Simulation summary

interstitial H in amorphous InGaZnO4, 168-atom sample no. 5; DD-PBE0 (remark: a learned potential made the glass; the activation energy is too high, to judge by measurements); long-range migration enthalpy E$_m$ from the ground-state site, q = +1: 1.33 eV